## bare Ge(111), with adatoms and rest atoms (2×2), etch step CH3Cl(g) → CH3 (on 1 Ge) + Cl (on 1 Ge) (CH3Cl breaking its C-Cl bond), 1.66 nm² cell
transition-state theory on rev-vdW-DF2//r2SCAN+rVV10 results
remark: not checked against measurements
log10 of the elementary-step rate per free surface site in s⁻¹ from the gas at p = 1 Torr and T = 25 °C: -4.5
log10 of the elementary-step rate per free surface site in s⁻¹ from the gas at p = 1 Torr and T = 250 °C: -1.6
log10 of the elementary-step rate per free surface site in s⁻¹ from the gas at p = 1 Torr and T = 600 °C: 0.2
log10 of the rate constant in s⁻¹ for passage from the adsorbed state through the TS at 25 °C: -0.3
log10 of the rate constant in s⁻¹ for passage from the adsorbed state through the TS at 250 °C: 4.7
log10 of the rate constant in s⁻¹ for passage from the adsorbed state through the TS at 600 °C: 7.4

## a free-standing (001) film of 6 cation layers cut from α-PbO2-type (Pbcn) TiO2, indexed on a 4.5 × 5.5 × 4.9 Å cell, 2×1 cell, with 3 H2O taken up on each face per 50 Å² cell
r2SCAN+rVV10 results
remark: not checked against measurements; sensitive to the arrangement of H; the k-mesh can miss a band edge
electron affinity from the bulk CBM, averaged over both surfaces: 3.54 eV

## AlH(CH<sub>3</sub>)<sub>2</sub>* dissociation to Al(CH<sub>3</sub>)<sub>2</sub>* and H* on the Al/Rh-terminated RhAl(110) surface with 15.8 preadsorbed Rh atoms per nm², 1.01 nm² cell
optB88-vdW//rev-vdW-DF2 results
remark: this method puts whole depositions too far uphill; a bond is so stretched that an adsorbate may be little more than its pieces; a pose with a barely broken bond is lower; an adsorbed state may be short-lived; it may split as it lands
reaction energy relative to isolated adsorbed species, without coadsorbate interactions: 0.14 eV

## reaction MoH2Cp2* → MoH2(Cp)* + (Cp)* on Mo(110)
harmonic transition-state theory on r2SCAN+rVV10//rev-vdW-DF2 results
remark: the same calculation in rev-vdW-DF2 missed its lab check on barriers; an adsorbate's ring lies on the surface, and has nearly left its metal; it probably has a faster way to split
log₁₀ of the forward rate constant k<sub>f</sub> (s⁻¹) at 200 °C: 10.0
log₁₀ of the forward rate constant k<sub>f</sub> (s⁻¹) at 300 °C: 10.6
log₁₀ of the forward rate constant k<sub>f</sub> (s⁻¹) at 400 °C: 11.0

## aqueous-phase reaction [Sn(C<sub>2</sub>H<sub>3</sub>N<sub>3</sub>)(H<sub>2</sub>O)<sub>3</sub>]²⁺ + C<sub>2</sub>H<sub>3</sub>N<sub>3</sub> → [Sn(C<sub>2</sub>H<sub>3</sub>N<sub>3</sub>)<sub>2</sub>(H<sub>2</sub>O)<sub>3</sub>]²⁺, ligand, in any protonation state: 1,2,4-triazole
DLPNO-CCSD(T)/CBS//B3LYP-D4 plus ωB97M-V/SMD solvation with no outer waters results
remark: the same calculation in ωB97M-V/SMD missed its lab check; the method's mean absolute error on like measurements is 9.5 log units
log10 of the stability constant at 25 °C: -1.4

## unmodified tantalum (110), ordered monolayer of the carboxylic acid C19H38O2 (R-COOH → RCOO* + ½ H2, R = octadecyl), 5.21 molecules per nm², 2 per cell
BEEF-vdW on rev-vdW-DF2 geometries results
remark: this kind of calculation missed its lab check; such changes were mostly too negative; a carboxylate has bent over, and binds through its carbon too
ΔWF upon coating: -1.27 eV

## β-Si<sub>3</sub>N<sub>4</sub>(0001) with 6.0 NH<sub>2</sub>/nm² and 6.0 NH/nm², band of the rock of NH2 bonded to two Si (one mode per cell) at the reacting site before the step N-MoF5* + N2H4 → N-MoF4(NHNH2)* + HF (earlier: MoF6 binds at N-H and loses F as HF; one surface proton had also moved), 1.5 nm² cell
rev-vdW-DF2 results
remark: not checked against measurements
I<sub>IR</sub> per cell (E ⊥ surface): 3.7 km/mol

## ZnSe, Zn-site C (CZn)
HSE06 results
remark: the host's gap may be too narrow
(+/-) CTL above the VBM: 1.39 eV
(+/-) CTL below the CBM: 1.03 eV

## (10-10)-oriented AlN whose outermost Al atoms each carry one OH and whose outermost N atoms each carry one H, C atom (bonded to 3 H and In; one of 3 alike) of intact adsorbed InMe3, coverage 1.08 per nm²
HSE06 ΔSCF on r2SCAN+rVV10 geometries results
remark: its lab check passed, but had no case like this; the surface is metastable, as it has a lower form
C 1s core-level binding energy (CLBE, from the surface's pre-adsorption vacuum level, aligned to one measured peak): 287.94 eV

## α-cristobalite SiO<sub>2</sub>(101) with a single-silanol density of 4.9 nm⁻², band of the Si-O stretch of OH bonded to Hf and Si (mixed with the motion of the slab's own bonds; bend of OH bonded to Si; 2 modes per cell) at the reacting site after the step O-HfCl3* + N2H4 → O-HfCl2(NHNH2)* + HCl (earlier: HfCl4 binds at O-H and loses Cl as HCl), 1.6 nm² cell
PBEsol results
remark: another conformer than in r2SCAN+rVV10; the product may have lower forms
average length of the bonds undergoing the stretching vibration: 1.679 Å

## HfZrO<sub>4</sub> (Pc), Hf-site Ta complexed with a vacant O site (TaHf–VO), an ordered alloy, in its lowest form at each charge
r²SCAN results
remark: not checked against measurements
minimum eigenvalue of the elastic dipole tensor P(q = +3), electron chemical potential at the VBM (positive for a defect that expands the host): -9.2 eV
elastic dipole tensor, middle principal component, q = +3, E<sub>F</sub> at VBM, positive if the defect expands the lattice: 0.4 eV
P<sub>1</sub> in the +3 charge state for E<sub>F</sub> = E<sub>v</sub> (elastic dipole principal values ordered P<sub>1</sub> ≥ P<sub>2</sub> ≥ P<sub>3</sub>, positive for dilatation of the crystal): 8.1 eV

## amorphous Ga-Zn-O with Ga:Zn = 1:2, 10 O atoms (those within 4 Å of the defect) at an O vacancy (charge 0; the missing O was bonded to 1 Ga and 3 Zn; nearest metals Zn at 1.4 Å, Ga at 1.7 Å, Zn at 2.5 Å, Zn at 2.7 Å and Zn at 2.8 Å)
r²SCAN results
remark: not checked against measurements; a learned potential made the glass
average initial-state O 1s core-level binding energy shift relative to the same atoms in the defect-free structure: 0.03 eV